| Compound | Symmetry | System | Theory | Remark | Result |
|---|---|---|---|---|---|
| Ag2SnTeS2 | No. 44 | electrons in the conduction band | r2SCAN+SOC | The undoped crystal's own electrons and holes change the coefficient by 10 μV/K or more up to 10¹⁸ per cm³ at 600 K and up to 10¹⁹ at 900 K, and the second set's often at heavier doping and lower temperature too. Those values hang on the gap, and on giving electrons and holes the same relaxation time. r2SCAN usually makes a gap too narrow. HSE06 gives these bands a gap of 0.94 eV | S at carrier concentration 1e+18 cm⁻³ and T = 300 K -214 μV/K; S at carrier concentration 1e+19 cm⁻³ and T = 300 K -75 μV/K; S at carrier concentration 1e+20 cm⁻³ and T = 300 K -44 μV/K |
| MgAgAs-type HoAuSn | - | at 300 K | r2SCAN | - | phonon frequency below which 50% of the heat is carried 45 cm^-1; phonon frequency below which 90% of the heat is carried 116 cm^-1 |
| Na2Mo2O5(SeO3)2 | No. 15 | - | r2SCAN | - | high-frequency dielectric constant ε∞ 3.75; RI 1.94; refractive index anisotropy (Δn) 0.279; normal-incidence reflectivity from ε∞ 0.102; clamped-ion polarisability 26.2 Å³ per formula unit; maximum polar-mode LO frequency ωLO 991 cm^-1 |
| B20 PtGa | - | - | HSE06+SOC | - | carrier concentration n = p in the undoped material at room temperature 1.1e+21 cm⁻³; carrier concentration n = p in the undoped material at 600 K 1.2e+21 cm⁻³; carrier concentration n = p in the undoped material at 900 K 1.2e+21 cm⁻³ |